| formula | space group | system | theory | remark | activation energy for interstitial diffusion at equilibrium under Ni-rich conditions, referenced to the most stable site [eV] | activation energy for interstitial diffusion at equilibrium under Si-rich conditions, referenced to the most stable site [eV] |
|---|---|---|---|---|---|---|
| cubic nickel silicide NiSi2 | Fm-3m | Mo impurity, rich limits set by the pure elements or spontaneous vacancies, ignoring other compounds | r²SCAN | not checked against measurements; this route is in doubt | 5.46 | 5.46 |